Calculated properties

[LDA] AlB6N7 (C2), neutral H interstitial, 56-atom cell, from the pure elements (remark: doubtful: it includes the strain energy of another functional's geometry): formation energy = 3.88 eV
[PBEsol] NbWCo4 (P-3m1, trigonal), neutral O_i defect, supercell of 36 atoms: electronic DOS in a window of about ±0.4 eV centered on the Fermi energy = 1.353 states/eV per atom
[r2SCAN+rVV10] (110)-oriented V2TaNb2C5 surface (C2/m, monoclinic), 11.6 Å thick layer: WF = 4.28 eV
[r2SCAN] Fe5Ag3PtNi (Pmm2, orthorhombic): calculated electronic band gap = 0.00 eV
[HSEsol] Hf2Pt2S3Se5, Te_S defect (site 1 of 3) in a sheet, 1 of 9 replaced: calculated largest gap near E_F = 1.317 eV, calculated energy separation between the highest filled and lowest empty states = 1.317 eV
[HSE06] (100)-oriented AuCu3 surface (I4/mmm, tetragonal), 7.4 Å thick layer (remark: doubtful): WF = 4.38 eV
[SevenNet-0 (machine-learned potential)] Zr2RuPt3Si4 (P-4m2), Ta substituting for Zr, 1 in 8: energy of substitution = 1.76 eV
[PBEsol+DMFT] Co2Pt5Ni5 (C2/m, monoclinic), neutral V_Co defect, supercell of 36 atoms: largest persistent d-electron local moment in the paramagnet = 1.535 Bohr magnetons, largest instantaneous d-electron local moment = 1.889 Bohr magnetons
[TASK] Mg6Ir2Ag (P-3m1), (0001) surface, 8.5 Å film: electronic DOS in a window of about ±0.2 eV centered on the Fermi energy = 0.265 states/eV per atom
[PBEsol] PtNi2, (001) film, about 11 Å thick, with Fe for the outermost Ni: WF = 5.22 eV
[PET-MAD-S 1.6 (machine-learned potential)] Mg2RuH6 (Fm-3m), (111) surface, 7.6 Å film: specific surface energy = 0.57 J/m2
[LDA] Pd3Ag4 (Immm, orthorhombic): electronic DOS in a window of about ±0.2 eV centered on the Fermi energy = 0.374 states/eV per atom
[r2SCAN] chalcopyrite silver indium telluride, Lu_Ag defect, 1 of 8 replaced: energy of substitution = -0.46 eV
[PBEsol] (010)-oriented RaS2 surface (C2/c, monoclinic), 7.2 Å thick layer: electron affinity χ = 1.97 eV
[LDA] WMo3Se6Te2 (Cm), Br substituting for Se (site 6 of 6), 1 in 12 (remark: doubtful: it includes the strain energy of another functional's geometry): energy of substitution = 0.84 eV
[SOGGA] (110)-oriented CoNiCuAl3 surface (P4mm, tetragonal), 6.1 Å thick layer (remark: doubtful): maximum spin magnetic moment on a single atom = 0.393 Bohr magnetons
[r2SCAN+rVV10] HgSnSe (Cmme), neutral Sn vacancy, 24-atom cell: electronic DOS in a window of about ±0.4 eV centered on the Fermi energy = 0.259 states/eV per atom
[MACE-MPA-0 (machine-learned potential)] (100)-oriented D022 WNi3 surface, 7.1 Å thick layer: specific surface energy = 2.86 J/m2
[r2SCAN+D3(BJ)-ATM] ZrS2I2 (P-1), sheet, 2 layers: electron affinity χ = 4.58 eV
[sX-LDA] (100)-oriented FrAuSe surface (Cmcm, orthorhombic), 7.3 Å thick layer: E_vac − E_VBM = 4.80 eV
[r2SCAN] Ta2Nb4Si5 (C2/c, monoclinic), neutral V_Nb defect (16-fold site), supercell of 44 atoms: mean radial displacement of the defect's first coordination shell (positive outward) = -0.015 angstrom, maximum atomic displacement in the host lattice = 0.201 angstrom
[LDA] AuGaSe2 (P42/m, tetragonal) (remark: doubtful: it includes the strain energy of another functional's geometry): formation energy from the elements = -0.22 eV per atom
[LDA] In2Ga4Te3Se3 (Cm, monoclinic): calculated electronic band gap = 0.78 eV
[r2SCAN+rVV10] L10 CoPt (P4/mmm), Sb substituting for Co, 1 in 16 (remark: doubtful: it includes the strain energy of another functional's geometry): energy of substitution = 0.05 eV